Computed values

electron-impact ion-pair formation from gas-phase CoF2 giving CoF⁺ and F⁻; ωB97M-V//ωB97X-D3(BJ) (remark: not checked against measurements); 0 K thermochemical threshold energy: 10.62 eV
HCl on bare θ-phase TaN(0001) terminating in Ta, coverage 1.12 per nm², reacted: split into Cl (on Ta) and H (on Ta), 1 Cl-H bond opened; rev-vdW-DF2 (remark: the same calculation in r2SCAN+rVV10 missed its lab check; the surface is metastable, as it has a lower form; other products may be lower); reactive adsorption energy relative to the gas-phase molecule (negative = exothermic): -4.06 eV
antipolar orthorhombic (Pbca) ZrO2 with Ba on 9.38% of the cation sites and compensating vacancies on 4.69% of the O sites, stress-free, one quasi-random Zr29Ba3O61 cell; HSE06 on r2SCAN+rVV10 geometries (remark: not checked against measurements); calculated bandgap energy (counting any defect levels): 5.03 eV
beta-silicon nitride in P6_3/m, hexagonal, vacancy–Si complex (V_N–Si_N), N sites: CN = 3 to Si, d_avg = 1.73 Å, and CN = 3 to Si, d_avg = 1.74 Å, M = 1 μB (q = +1), 0 μB (q = 0), metastable at q = +1; r²SCAN; mass-weighted atomic displacement between the relaxed +1 and 0 charge states: 1.66 amu^½ Å; ΔR_max between charge states +1 and 0: 0.16 angstrom
the reaction CHC* → C2* + H* on Si-terminated C54-TiSi2(111); RPBE//rev-vdW-DF2 (remark: the surface itself rearranges); Ea from the adsorbed reactant: 1.39 eV
surface reaction H2(ad) → 2 H(ad) on Rh(111) with coadsorbed CH2CHCH2 (2.0 nm⁻²), simulation cell of 1.01 nm² in the surface plane; r2SCAN+rVV10//rev-vdW-DF2 (remark: the same calculation in rev-vdW-DF2 missed its lab check on clean surfaces' barriers; the slab's lower magnetic state isn't used); reverse activation barrier from the separately adsorbed products: 0.69 eV; transition-state energy relative to the gas-phase reactant: -0.58 eV; TS energy shift, covered minus clean surface, gas-referenced: 0.06 eV
wurtzite AlN doped with 4.17% Nd on the cation sites, fully relaxed, single Al46Nd2N48 SQS; HSE; κ⊥ (static, perpendicular to c, fixed strain): 8.28; low-frequency dielectric constant for E ∥ c, clamped cell: 9.83
the reaction Al(CH3CH(CH2)CH3)3Cl* → Al(CH3CH(CH2)CH3)3* + Cl* on Al/Rh-terminated RhAl(110); harmonic transition-state theory on r2SCAN+rVV10//rev-vdW-DF2 (remark: the same calculation in rev-vdW-DF2 missed its lab check on barriers; the barrier may be too low, as DFT didn't follow the whole path); log10 of the forward rate constant in s⁻¹ at 200 °C: 8.0; log10 of the forward rate constant in s⁻¹ at 300 °C: 8.9; log10 of the forward rate constant in s⁻¹ at 400 °C: 9.6; log10 of the site-normalized backward rate constant in s⁻¹ at unit coverages, 300 °C: 4.8
IrCl(CO)* ⟶ Ir(CO)* + Cl* at the Si-terminated (011) facet of IrSi (lattice constants b < a < c); r2SCAN+rVV10//rev-vdW-DF2 (remark: the same calculation in rev-vdW-DF2 missed its lab check); Ea from the adsorbed reactant: 0.52 eV
bare Mo(110) surface, reaction MoOCl4 → MoOCl3* + Cl* at a full inhibitor layer of pyridine (bound by pyridine → C5H4N* + ½ H2; 4.6 per nm²), less one molecule per cell,, lateral cell area: 1.54 nm²; r2SCAN+rVV10 (remark: not checked against measurements; the inhibitors move aside, over an unknown barrier); ΔEr for forming the adsorbed products from the non-interacting reactants: -4.09 eV
free-standing monolayer 1H-MoTe2 with one Mo vacancy, in a periodic sheet of 62 atoms; r2SCAN+rVV10; highest occupied molecular orbital (HOMO) energy with respect to vacuum: -4.87 eV; E_LUMO vs. vacuum: -4.43 eV
theta-alumina, N substituting for O, lowest-energy configuration for each charge state; r²SCAN (remark: the supercell may bias an open shell's anisotropy; not checked against measurements); dE_f/dε for biaxial strain in the (001) plane, tension positive, q = 0: -85 meV/%; strain derivative of the defect formation energy under uniaxial tension along [100], charge state 0: -28 meV/%
Mo3Y2Si4 in P2_1/c, monoclinic, crystal structure from r2SCAN, cell edges c, a, b in order of increasing length; LAK + Boltzmann transport with a constant relaxation time (remark: the same calculation in r2SCAN missed its lab check on Hall coefficients for a constant mean free path); ordinary ⟨RH⟩ (295 K, B → 0, orientation average): -13.9 ×10⁻¹⁰ m³/C
3C-silicon carbide in F-43m, cubic, Si vacancy, 3C polytype, charge -1, spin 3/2, about Td symmetry, nucleus: Si with 4 C at 1.88 to 1.89 Å, 4.73 Å from the atom with the most spin, mean of 12 alike; HSE (remark: the isotropic part lacks core polarization); smallest-magnitude principal value of the ²⁹Si hyperfine tensor: 0.49 MHz; intermediate-magnitude principal value of the ²⁹Si hyperfine tensor: 0.63 MHz; ²⁹Si principal hyperfine coupling constant of largest magnitude: 0.71 MHz
Br_Al in RuAl(110) (Al/Ru-terminated, site depth 4.2 Å); rev-vdW-DF2 (remark: this method missed its lab check on pure metals); substitution energy of Br for Al (Br referenced to gas-phase HBr minus ½ H2, Al to solid Al): 4.27 eV
Hf(NMe2)4 adsorbed on chlorinated rutile TiO2(110), with 2.6 terminal Cl and 2.6 bridging Cl per nm², coverage 0.87 per nm², reacted: its Hf on 2 Cl and 1 O, rearranged, and in the adsorbate 1 Hf-N bond opened and 1 N-N bond formed; RPBE-D3//r2SCAN+rVV10 (remark: not checked against measurements; electrons probably enter the slab's conduction band, so it's sensitive to the cell and method; depends on the slab's thickness; other products may be lower); reactive adsorption energy relative to the gas-phase molecule (negative = exothermic): -1.79 eV
bare Ir(111), C atom (in C2H5; bonded to 2 H and C, and to Ir of the surface; one of 2 alike) of the adsorbed product of the step ZnEt* → Zn* + Et* (earlier: ZnEt2 dissociates at its bond to Et), coverage 0.98 per nm²; PBEsol ΔSCF on r2SCAN+rVV10 geometries (remark: not checked against measurements; the product may have lower forms); C 1s core-level shift vs. C bonded to 3 H and C in gaseous DEZ (adsorbate-free surface work function added): -1.67 eV
monoclinic hafnium oxide in P2_1/c, monoclinic, Tc substituting for Hf, total magnetization (μB): 2 for q = +1, 3 for q = 0; HSE; mass-weighted atomic displacement between the relaxed +1 and 0 charge states: 3.57 amu^½ Å; ΔR_max between charge states +1 and 0: 0.37 angstrom
Si32C16O48H32 model of organosilicate glass (SiCOH) in which one bridge in four is CH2, reaction Si-O + HCl → Si-Cl + H-O of one molecule with one Si-O bond, product state for one representative 1.63 Å bond, attacked Si coordinated to 3 O and 1 C, leaving O coordinated to 2 Si at 140° to that bond; r2SCAN+rVV10 (remark: the glass is a bond-switching model; the attacked bond doesn't fully break); distance of the departing oxygen atom from the attacked silicon atom: 1.84 angstrom; d(Si–Cl) between the attacked atom and the Cl from the molecule: 2.26 angstrom; distance of the transferred hydrogen atom from the molecule's chlorine atom: 3.61 angstrom; distance between the leaving-group oxygen and the transferring hydrogen: 0.98 angstrom
α-quartz SiO2 in P3221, interstitial O next to interstitial O, charge 0, spin 1, about C1 symmetry, nucleus: O with 2 Si at 1.62 Å, 2.78 Å from the atom with the most spin; HSE; ¹⁷O principal hyperfine coupling constant (smallest in magnitude): -0.89 MHz; ¹⁷O principal hyperfine coupling constant (middle by magnitude): -1.01 MHz; ¹⁷O HFC principal value Aii (greatest in magnitude): -2.89 MHz; core-polarisation term of the isotropic ¹⁷O HFCC: 0.25 MHz
AlN(10-10) slab, initially bare, with F surface coverage of 19.4 atoms per square nanometre, reaction 1/2 F2(g) → F(surface), lateral cell area of 0.93 nm²; RPBE//r2SCAN+rVV10 (remark: not checked against measurements; a rebuilt layer, which a real surface needn't reach); mean differential reaction energy over the range from zero to this coverage: -3.42 eV; mean differential reaction energy over the coverage step from 13.0 per nm² to this coverage: -2.93 eV
NH2 on fluorinated monoclinic ZrO2(-111) with 18.0 F/nm², molecularly adsorbed at 0.75 per nm²; r2SCAN+rVV10 (remark: the surface is metastable, as it has a lower form); q_ads (Bader, net): 0.09 e; adsorbate-induced shift of the vacuum level: -0.60 eV; absolute net spin population of the adsorbate from Hirshfeld analysis: 0.92 μ_B
Al(N(CH3)2)2Cp(ads) on aluminum/scandium-terminated Al3Sc(111); detailed balance with unit sticking on rev-vdW-DF2 (remark: this method missed its lab check on binding energies); log10 of the desorption rate constant in s⁻¹ at 200 °C: -1.8; log10 of the desorption rate constant in s⁻¹ at 300 °C: 2.0; log10 of the desorption rate constant in s⁻¹ at 400 °C: 4.7
gaseous SiI⁺, singlet, cation of: iodosilylidyne radical; ωB97X-D3(BJ); vibrational zero-point energy: 0.030 eV; vibrational wavenumber in the harmonic approximation: 484 cm-1